{"formula": "CaGeO₃ perovskite", "sg": "Pnma", "case": "under biaxial strain of -2.25% in the (100) plane", "xc": "r²SCAN", "longest distance from Ca to its first shell of neighbours [Å]": 2.545, "strain normal to the (100) plane [%]": 1.682}
{"formula": "CdZnGe₂Bi₄", "sg": "I4̄", "case": "under biaxial strain of -3% in the (001) plane", "xc": "PBEsol", "lowest optical phonon at the zone centre (negative if imaginary) [cm⁻¹]": 15.28}
{"formula": "Sr₂AuP", "sg": "R3m", "xc": "r²SCAN", "density [g/cm³]": 5.243, "mean distance to the nearest neighbour [Å]": 3.089, "lattice constant a [Å]": 4.440, "lattice constant c [Å]": 22.43, "mean distance from the Sr site to its 6 nearest neighbours [Å]": 3.182}
{"formula": "CsRbZnTe", "sg": "F-43m", "xc": "PET-OMat-S (machine-learned potential)", "formation energy [eV per atom]": -0.55}
{"formula": "Ba₂SrAl₂AsP₃", "sg": "Cm", "xc": "PBEsol", "volume [Å³ per atom]": 25.8}
{"formula": "Pd₂Ag₂Al", "sg": "I4/mmm", "xc": "EAM (force field)", "remark": "doubtful: it relaxed to a cell whose proportions differ from the given one's by over 8%; without LO-TO splitting", "highest zone-center phonon frequency [cm⁻¹]": 284}
{"formula": "CaCuSiGe₂", "sg": "I4mm", "xc": "LDA", "density of states within about 0.2 eV of the Fermi level [states/eV per atom]": 0.235}
{"formula": "RuPt₃", "sg": "Pmmm", "xc": "HSE06", "computed band gap [eV]": 0.00}
{"formula": "Ga₂Al₂PAs₃", "sg": "R3m", "xc": "r²SCAN", "lowest optical phonon at the zone centre (negative if imaginary) [cm⁻¹]": 58.93}
{"formula": "BaZnOSe", "sg": "P6₃mc", "xc": "HSE06", "computed band gap [eV]": 3.09}
{"formula": "Ba3HfTi2P6", "sg": "C2/m", "xc": "LDA", "density of states within about 0.4 eV of the Fermi level [states/eV per atom]": 0.328}
{"formula": "NbRuIrCo", "sg": "Pmmm", "case": "under biaxial strain of +1.6% in the (001) plane", "xc": "rMS-RPBEl", "volume [Å³ per atom]": 13.9}
{"formula": "GeSi₂", "sg": "P3̄m1", "case": "under biaxial strain of -1.5% in the (0001) plane", "xc": "WC", "volume [Å³ per atom]": 20.5}
{"formula": "CeSnO₄", "sg": "P4/mmm", "case": "under biaxial strain of -1.5% in the (001) plane", "xc": "HSE06", "strain normal to the (001) plane [%]": 0.693}
{"formula": "CsNaMg₂As₂", "sg": "P4mm", "xc": "LDA", "volume [Å³ per atom]": 27.2}
{"formula": "Ba₂Mg₂Al₅Ga", "sg": "C222", "xc": "MACE-MPA-0 (machine-learned potential)", "volume [Å³ per atom]": 25.2}
{"formula": "Cd₃Hg₂S₄Te", "sg": "Imm2", "case": "under biaxial strain of +1.5% in the (100) plane", "xc": "PBEsol", "volume [Å³ per atom]": 27.0}
{"formula": "double perovskite Sr₂AlTaO₆", "sg": "Fm3̄m", "xc": "PBEsol", "remark": "without LO-TO splitting", "highest zone-center phonon frequency [cm⁻¹]": 859}
{"formula": "Na₂ZnO₂", "sg": "R3̄m", "xc": "SevenNet-0 (machine-learned potential)", "remark": "doubtful: it relaxed to a cell whose proportions differ from the given one's by over 8%", "elastic constant C11 [GPa]": 5.45, "elastic constant C12 [GPa]": 109.9, "elastic constant C13 [GPa]": 0.01, "elastic constant C33 [GPa]": 0.09, "elastic constant C44 [GPa]": 0.02}
{"formula": "Ba3CaS4", "sg": "P4/mmm", "xc": "LDA (VWN)", "hole mass (harmonic mean over directions) [m_e]": 0.563}
{"formula": "SrLuZn2Ga2", "sg": "P-3m1", "xc": "HISS", "density of states within about 0.2 eV of the Fermi level [states/eV per atom]": 0.316}
{"formula": "TiCu₂", "sg": "Cmcm", "xc": "EAM (force field)", "remark": "doubtful: it relaxed to a cell whose proportions differ from the given one's by over 8%", "volume [Å³ per atom]": 13.9}
{"formula": "Y₄Se₃S₃", "sg": "Pmc2₁", "xc": "vdW-DF-C09", "computed smallest direct gap [eV]": 0.658}
{"formula": "B5N3PAs", "sg": "Imm2", "xc": "GFN1-xTB (tight binding)", "lowest optical phonon at the zone centre (negative if imaginary) [cm⁻¹]": 169.2}